DFT results

Within PBEsol, S replacing O (site 1 of 3) in orthorhombic Ge1 O4 Sr2 (Ama2) (1 in 24) (remark: doubtful: the cells may differ in a second way, such as a distortion that only some of them made, so their differences needn't come from the stated change) is found to have a change in volume per atom of 5.401 %.

Within r2SCAN, Al replacing Li in antifluorite Li$_{2}$O (1 in 32) (remark: doubtful) is found to have a change in volume per atom of 4.317 %.